the reaction Al(CH3)2* → Al(CH3)* + CH3* on Al-terminated D023-ZrAl3(110); optB88-vdW//rev-vdW-DF2 (remark: this method puts whole depositions too far uphill); reaction energy with each species adsorbed separately -0.12 eV